formula; symmetry; case; method; remark; result
single Pd atom adsorbed on clean TiN(111) with Ti as the outermost layer; -; -; transition-state theory on RPBE with rev-vdW-DF2's prefactor; "the same calculation in r2SCAN+rVV10 missed its lab check on barriers; the program warned about an electronic state; the slab's magnetism may be an artefact"; "rate constant k_hop(25 °C) per path, easiest direction 1.7e+10 s⁻¹; rate constant k_hop(100 °C) per path, easiest direction 4.1e+10 s⁻¹"
MgO; Fm-3m; B on Mg's site next to Ti on Mg's site, charge 0, spin 3/2, about C1 symmetry, nucleus: O with 1 B at 1.51 Å, 4 Mg at 2.03 to 2.43 Å and 1 Ti at 2.26 Å, 2.26 Å from the atom with the most spin; r2SCAN on HSE06 geometries; "a state with opposed spins is lower; the ground state is unsure; in a test radical the isotropic part was over 25% off the all-electron value"; "isotropic ¹⁷O hyperfine constant A_iso -26.9 MHz; ¹⁷O dipolar hyperfine coupling T (A∥ = a_iso + 2T) -2.20 MHz"
Zr at the Ir(111)/TaN(0001) coincidence interface with Ta-terminated WC-type TaN; -; substituting on the most open Ir site, one solute atom per 1.02 nm², matched at 16:13 surface cells, rotated by 13.9°, TaN strained by 2.7% and 2.7%; r²SCAN; "not checked against measurements; an idealized interface, with no sites tried inside the TaN"; impurity segregation energy with respect to the substitutional position in bulk Ir (negative = attractive) 1.47 eV
Ge on Si's site near the interface of pseudomorphic Si0.75Ge0.25 on Si(001); -; 0.7 Å into the Si from interface 1, at a site bonded to 4 Si; r²SCAN; "one site in one model; shallow levels aren't counted"; stable charge from the valence band maximum to the conduction band minimum of Si0.75Ge0.25 0.00 e
Zr(CH3O)(CH3) on Al-terminated ZrAl3(110) with the ZrAl₃-type (D0₂₃) structure; -; -; RPBE//rev-vdW-DF2; the same calculation in rev-vdW-DF2 missed its lab check; E_f (vs. Zr(s), CH4(g), H2O(g), H2(g)) 0.07 eV
bare Mo(110); -; Hf atom (bonded to 4 O, and to Mo of the surface) of intact adsorbed Hf(OtBu)4, coverage 0.65 per nm²; RPBE ΔSCF on r2SCAN+rVV10 geometries; "not checked against measurements; less sure for a transition metal in a compound"; core-level Hf 4f7/2 binding-energy shift (relative to Hf bonded to 4 O in gaseous Hf(OtBu)4, after adding the adsorbate-free surface's work function) -1.28 eV
gaseous TaMeCl4; -; name: tetrachloro(methyl)tantalum; G0W0@ωB97X-D3(BJ)//ωB97X-D3(BJ); not checked against measurements; "ionisation energy of occupied level 13, counted from the highest, degenerate levels grouped 22.6 eV; ionisation energy of occupied level 14, counted from the highest, degenerate levels grouped 24.7 eV; ionisation energy of occupied level 15, counted from the highest, degenerate levels grouped 25.0 eV; ionisation energy of occupied level 16, counted from the highest, degenerate levels grouped 25.5 eV"
amorphous In-Ga oxide (In:Ga = 2:1); -; "In atom (bonded to 7 O; 2.73 Å from the defect) at interstitial H (charge +1; as a hydroxyl; nearest metals In at 2.5 Å, In at 2.6 Å, In at 2.7 Å, In at 2.7 Å and Ga at 3.2 Å)"; LAK on r2SCAN geometries; "such values missed their lab check, which had only other elements; a learned potential made the glass"; nuclear quadrupole interaction constant C_Q(¹¹⁵In) -123 MHz